With r²SCAN+rVV10, we obtain for one Ti atom on free-standing monolayer 1H-MoTe2 with two Te vacancies, one in each face and as close as they can be (where it lands) a Bader charge of Ti of 1.06 e, a Hirshfeld moment of Ti of 0.00 μB, a net spin moment of 0 μB and a shortest Ti-Mo distance of 2.51 Å.
Calculations on an isolated [100] nanowire with a diameter of 1.47 nm, made of IrAl [Pm-3m, cubic] (longitudinal transport at 300 K, one 38-atom Al19Ir19 unit per period) with PBEsol + non-self-consistent spin-orbit coupling on rescaled r²SCAN geometries (remark: not checked against measurements) yield a ballistic conductance (Fermi level shifted by -0.2 eV) of 15.1 G₀, a ballistic conductance (Fermi level shifted by -0.1 eV) of 14.4 G₀, a ballistic conductance (Fermi level shifted by +0.1 eV) of 15.1 G₀ and a ballistic conductance (Fermi level shifted by +0.2 eV) of 14.7 G₀.
With r²SCAN with HSE06 band edges, we obtain for Ta_Ga in CuAu-ordered GaAlAs2 (ordered alloy, elemental reference states for all atomic chemical potentials) (remark: not checked against measurements) a formation energy with Fermi level in mid gap of 2.36 eV and a most stable charge with Fermi level in mid gap of 0.00 e.
Calculations on a Zn atom (bonded to 5 O; to 4 O without the defect; 3.96 Å from the defect) at interstitial H (charge -1; as H on metal; nearest metals In at 2.0 Å, In at 2.1 Å, In at 2.3 Å, Zn at 2.8 Å and Ga at 3.4 Å) in amorphous indium gallium zinc oxide with an atomic ratio of In:Ga:Zn = 5:1:3 with LAK on r²SCAN geometries (remark: such values missed their lab check; a learned potential made the glass; usually not the lowest form at this charge) yield a quadrupole coupling C_Q of ⁶⁷Zn of -11.1 MHz.